With r2SCAN+rVV10, we obtain for the etch step (*Si)2SiCl2 + HF(g) → (*Si)SiCl2F + *SiH (HF breaking the Si-Si back bond; once the site has reacted with 1 Cl2) on Si(100)-2×1 with the dangling bond of every dimer atom saturated by one Cl (1.18 nm² surface cell) (remark: includes the strain of a crowded layer) a zero-point energy correction to the barrier relative to the adsorbed reactant of -0.05 eV, a ΔZPE (separated reactants → TS) of -0.01 eV, a ΔZPE for reactant adsorption of 0.04 eV and a ZPE correction to ΔE_rxn (product relative to separated reactants) of 0.05 eV. With r2SCAN+rVV10, we obtain for the reaction O-AlMe2* + NH2 → O-AlMe(CH2)* + NH3 (hydrogen abstraction by a radical; following O-H* + AlMe3 → O-AlMe2* + CH4; the grafted Al is bonded to one O and one OH of the surface) on SiO2(101) (α-cristobalite, 4.9 single silanols/nm²) (1.63 nm² supercell) a ZPE correction to the activation energy relative to the adsorbed state of -0.08 eV, a ΔZPE (separated reactants → transition state) of 0.02 eV and a zero-point vibrational energy (ZPVE) correction to the energy of reaction, from separated reactants to separated products of 0.06 eV. With r2SCAN+rVV10, we obtain for the reaction Cl* + H* → HCl(g) (recombinative desorption) at two bonded surface atoms (Ge-Cl and Ge-H) on otherwise hydrogen-terminated Si(110) surface (1.25 nm² surface cell) a ΔE_ZPE of activation of -0.09 eV and a zero-point correction to ΔE_rxn, to the separated products of -0.07 eV. Calculations on the etch step *PtF2 + *F → PtF3(g) (the Pt is an adatom, and takes F from the terrace) on Pt(111) with 0.9 F/nm² on the terrace (1.07 nm² surface cell) with r2SCAN+rVV10 (remark: its electronic state is in doubt) yield a ZPE correction to Ea of -0.02 eV.